First-principles data

Calculations on Ta₃TiLiN₅ (C2/m, no. 12) with DFT (r2SCAN) yield an enthalpy of formation of -1.48 eV per atom.
Calculations on Mo₃Cr₂O₁₂ (R3̄, no. 148) with r²SCAN+U yield an enthalpy of formation of -2.06 eV per atom.
With DFT (r2SCAN), we obtain for Hf₂S₃ (C2/m, no. 12) an enthalpy of formation of -1.76 eV per atom.
With DFT (r2SCAN), we obtain for Mo₁₅S₁₉ (P6₃/m, no. 176) an enthalpy of formation of -0.75 eV per atom.
With DFT (PBEsol), we obtain for Sc₃CsTe₄ (P3̄m1, no. 164) an enthalpy of formation of -1.23 eV per atom.
Calculations on ordered Hf₀.₂₅Ti₀.₇₅ (P6₃/mmc, no. 194) with DFT (r2SCAN) yield an enthalpy of formation of 0.03 eV per atom.
Calculations on CdCa₃O₄ (P2/c, no. 13) with DFT (r2SCAN) yield an enthalpy of formation of -2.74 eV per atom.
With DFT (r2SCAN), we obtain for Nd₇CO₁₀ (P1̄, no. 2) an enthalpy of formation of -3.32 eV per atom.
With DFT (r2SCAN), we obtain for AlLaCaSiO₆ (F4̄3m, no. 216) an enthalpy of formation of -3.37 eV per atom.
With r²SCAN+rVV10, we obtain for Mg2ZrIn4 (I4/mmm) an enthalpy of formation of -0.26 eV per atom.
Calculations on SbP₆ (C2/m, no. 12) with r²SCAN+rVV10 yield an enthalpy of formation of 0.04 eV per atom.
With DFT (r2SCAN), we obtain for Mo₃As (P4/nmm, no. 129) an enthalpy of formation of -0.04 eV per atom.
With hybrid DFT (HSE06), we obtain for ZnBeSi₂As₄ (I4̄, no. 82) an enthalpy of formation of -0.27 eV per atom.
With r²SCAN+rVV10, we obtain for Y₇CaGe₈Te₂₄ (R3, no. 146) an enthalpy of formation of -0.84 eV per atom.
Calculations on NbZr₃P₈ (Pm, no. 6) with DFT (r2SCAN) yield an enthalpy of formation of -0.95 eV per atom.
Calculations on MgCN₂ (R3̄m, no. 166) with r²SCAN+rVV10 yield an enthalpy of formation of -0.80 eV per atom. Experimentally, it has a formation enthalpy of -60.3 kcal/mol (298 K).
With DFT (r2SCAN), we obtain for GaFe₆Ge (Fm3̄m, no. 225) an enthalpy of formation of -0.10 eV per atom.
Calculations on RuSc₂SrGe (P4/nmm, no. 129) with DFT (r2SCAN) yield an enthalpy of formation of -0.75 eV per atom.
Calculations on CeSc2In9(BO3)12 (P3) with DFT (r2SCAN) yield an enthalpy of formation of -2.53 eV per atom.
Calculations on ReCuN₂ (P6₃/mmc, no. 194) with DFT (r2SCAN) yield an enthalpy of formation of -0.17 eV per atom.
Calculations on WO₃ (Pnma, no. 62) with r²SCAN+rVV10 yield an enthalpy of formation of -2.26 eV per atom. When WO3 (yellow, P21/c) is measured, the formation enthalpy is -840 kJ/mol (298 K).
Calculations on VS (P1, no. 1) with r²SCAN+rVV10 yield an enthalpy of formation of -1.07 eV per atom. In the lab, VS (phase not stated) shows a formation enthalpy of -188 kJ/mol (298 K).
Calculations on In₂CaI₄ (Pnma, no. 62) with DFT (r2SCAN) yield an enthalpy of formation of -1.10 eV per atom.
Calculations on 1T-ZrS₂ with r²SCAN+D4 yield an enthalpy of formation of -1.80 eV per atom. In experiments on it, the formation enthalpy is -138 kcal/mol (298 K).